the aqueous cleavage of the Si-N bond of Si(NHSiH3)3-NH2 (a cluster model of silicon nitride) by H3PO4 with H3O⁺, 3 further explicit waters, etchant at 1 mol/L, its parts already together, associative path by B3LYP-D4/C-PCM (remark: this method missed its lab check; ωB97M-V's Si-N barriers are far below those from measured etch rates) → G(top) − G(bottom) at 25 °C for the two points that set the ωB97M-V barrier 9.3 kJ mol⁻¹
bare (0001)-oriented ruthenium surface, surface Ru atom (bonded to 9 Ru, and to S of the adsorbate; level with the adsorbate-free surface's top heavy atom; one of 2 alike) beside intact adsorbed BuSH, surface concentration Γ = 0.99 nm⁻² by r2SCAN on r2SCAN+rVV10 geometries (remark: at best metastable, as a reacted form is lower) → Bader atomic charge q(Ru) in the electronic ground state 0.01 e, net Bader charge of the core-ionized ruthenium atom, core-hole charge included -0.27 e
gaseous GeH3(OMe), name: methoxygermane by PBE0-D3(BJ)//ωB97X-D3(BJ) (remark: not checked against measurements; the ion is at best metastable) → adiabatic electron affinity (AEA) -0.57 eV, anion vertical electron detachment energy (VEDE) 1.15 eV
Al filling a single Ni vacancy 0.7 Å beneath the δ-Ni2Si(100) surface with Ni termination, Al relaxes to an off-site position, axes chosen so that b < a < c by rev-vdW-DF2 (remark: this method missed its lab check on pure metals; the clean slab may be magnetic) → Al_Ni defect formation energy (μ_Al from solid Al, μ_Ni from ferromagnetic bulk Ni) 0.10 eV
amorphous InGaZnO4 of low density (5.24 g/cm³), In atom (neighbours O at 2.09, 2.12, 2.16, 2.16 and 2.21 Å; nearest metal Ga at 3.00 Å; 4.37 Å from the defect) at interstitial H (charge 0; as H on metal; nearest metals Zn at 1.7 Å, Zn at 1.8 Å, In at 3.0 Å, Zn at 3.1 Å and Ga at 3.5 Å) by LAK on r2SCAN geometries (remark: a learned potential made the glass; the structure isn't a minimum in HSE06; the isotropic part lacks core polarization; this form is never the stable one in HSE06) → ¹¹⁵In hyperfine tensor average (Axx + Ayy + Azz)/3 -51.9 MHz, weakest principal hyperfine coupling to the indium-115 nucleus -46.7 MHz, second-strongest principal hyperfine coupling to the indium-115 nucleus -54.3 MHz, ¹¹⁵In hyperfine interaction along the principal axis of strongest coupling -54.8 MHz
gaseous In(iPr)3, name: triisopropylindium by binary-encounter-Bethe (BEB) theory on Hartree-Fock orbitals with an ωB97M-V threshold (remark: not checked against measurements) → peak electron-impact total ionization cross section (TICS) 29.3 Å², electron energy E_max at peak ionization cross section 74 eV
gaseous P(NH2), name: amidophosphorus by PBE0-D3(BJ)//ωB97X-D3(BJ) (remark: the singlet is spin-contaminated, so the true gap may differ much; a ground state's spin is unsure) → singlet–triplet electronic energy gap (ES − ET) 0.01 eV
an isolated pair of neutral F and Re atoms, lowest electronic state found, head-on collision, by centre-of-mass energy by scalar-relativistic MP2 (remark: not checked against measurements) → minimum approach distance at an energy of 300 eV 0.695 Å, minimum approach distance at an energy of 1000 eV 0.497 Å, minimum approach distance at an energy of 3000 eV 0.3396 Å
SiH3(NEt2) adsorbed on bare CoSi2(111), ending in a Si-Co-Si trilayer, coverage 0.91 per nm², intact by rev-vdW-DF2 (remark: not checked against measurements; at best metastable, as a reacted form is lower in r2SCAN+rVV10) → adsorption energy (negative if bound) -0.93 eV
θ-TaN, substitutional W on the Ta site by RPBE (remark: not checked against measurements) → relaxation volume -1.7 Å^3, biaxial strain coefficient of the formation energy, (001) plane, tensile strain positive 52 meV/%, strain derivative of the defect formation energy under uniaxial tension along [100] 18 meV/%
InAs (space group F-43m, #216), Zr_In at the (110) APB, after a lateral shift from the ideal structure, charge state +1 by PBEsol on r2SCAN geometries (remark: not checked against measurements; the reference site may not be converged) → E_seg at the site nearest the fault plane, negative for binding 0.803 eV, ΔE_seg (most favorable site near the fault, negative = segregation favored) 0.009 eV
wurtzite GaN, Pt at an interstitial site, spin-polarized, total moment 0 μB at charge state +4 and 1 μB at charge state +3 by r²SCAN (remark: one charge is never the lowest (negative U); one charge would lose its carrier to a band; this method missed its lab check) → charge-state transition level (+4/+3) referenced to the VBM -0.29 eV, charge-state transition level (+4/+3) under the CBM 2.65 eV
pseudomorphic Rh on Zr(0001) by r2SCAN+rVV10 → biaxial misfit strain relative to the film's own fcc (111) plane (tensile positive) 20.7 %
ferroelectric LiNbO3 (space group R3c, #161), substitutional As on the Li site by HSE06 (remark: this charge state isn't settled) → As–O nearest-neighbour bond length for charge +4 1.82 Å, off-center displacement of As (charge state +4) 0.21 Å, As–O nearest-neighbour bond length for charge +2 1.88 Å, off-center displacement of As (charge state +2) 0.22 Å
gaseous GeH2(C2H4) by PBE0-D3(BJ) → molecular dipole 1.78 D, highest occupied molecular orbital eigenvalue, ε_HOMO -6.24 eV, theoretical frontier orbital energy gap 5.04 eV, E_ZPE 177.1 kJ mol⁻¹, S°(298 K) 297 J/(mol K), calculated harmonic wavenumber of the strongest IR absorption band 2005 cm^-1
bare NiAl(110), reaction MoO2Cl2 → MoO2Cl* + Cl*, 0.92 nm² cell by optB88-vdW//r2SCAN+rVV10 (remark: not checked against measurements) → ΔEr for forming the adsorbed products from the non-interacting reactants -2.39 eV